Compound  Symmetry  System  Functional  Result
perovskite YVO3  Pnma  (001) surface, 7.8 Å film  DFT (PBEsol)  E_surf 1.5 J/m^2
NiCuTe  F-43m  (110) surface, 4.1 Å film  DFT (r2SCAN)  vacuum work function 4.7 eV